Simulation summary

Li₃Ag₅Si₄P₈ in P2 | r²SCAN, from the elastic constants | polycrystalline longitudinal sound velocity: 5.47 km s⁻¹ | shear-wave speed in the polycrystal: 2.92 km s⁻¹ | ΘD (elastic): 366 K
BeB₂O₄ in P2₁/c | r²SCAN | bulk elastic modulus: 203 GPa